DFT results

Crystal  System  Method  Remark  Average cant angle of the tails, measured from the surface normal [deg]
Ta-terminated (0001) face of θ-TaN  ordered monolayer of the phosphonic acid C6H7O3P (R-PO(OH)2 → RPO3H* + ½ H2, R = phenyl), 3.84 molecules/nm², 2 per cell  rev-vdW-DF2  this kind of calculation missed its lab check; such tilts were far too large; not every molecule is bonded to the surface; a ring has leant over, and binds through its carbons; a proton has passed between the heads, so the equation gives their average form  71
(111)-oriented germanium passivated with one hydrogen atom on each topmost atom  ordered monolayer of the alkyne C6H10 (Ge-H* + R-C≡CH → Ge-CH=CHR*, R = butyl), 4.81 molecules/nm², 2 per cell  rev-vdW-DF2  this kind of calculation missed its lab check; such tilts were far too large  41
bare TiO$_2$(110) in the rutile structure  ordered monolayer of the carboxylic acid C7HF5O2 (R-COOH → RCOO* + H*, R = pentafluorophenyl, H* on a surface anion), 2.09 molecules/nm², 2 per cell  rev-vdW-DF2  this kind of calculation missed its lab check; sensitive to the slab's thickness; such tilts were far too large  28.5